Computed values

With r2SCAN on HSE06 geometries, we obtain for a pair made of Ga-site Mg and N-site As (Mg_Ga–As_N) in wurtzite GaN (charge 0, spin 1/2, about C3v symmetry, nucleus: Ga with 4 N at 1.94 to 1.95 Å, 4.64 Å from the atom with the most spin, mean of 6 alike) a ⁶⁹Ga quadrupolar coupling constant CQ of 2.53 MHz and a spin-up minus spin-down electron count in the atom's Voronoi cell of 0.001 electrons.